Simulation summary

Pca21-phase Hf0.5Zr0.5O2 doped with 6.25% La and 6.25% Al (cation-site basis) and containing 3.12% compensating O vacancies (O-site basis) (fully relaxed, single Hf14Zr14La2Al2O62 SQS) was studied in LDA (remark: not checked against measurements; the polar phase is strongly distorted), where its cell parameter a equals 5.192 angstrom, its b equals 5.020 angstrom and its cell length c equals 5.053 angstrom.
Within PBEsol, boron-doped GaN, rocksalt phase, doping level 2.08% of cation sites (fully relaxed, single Ga47BN48 SQS) (remark: not checked against measurements) is found to have a cell parameter a of 4.226 angstrom.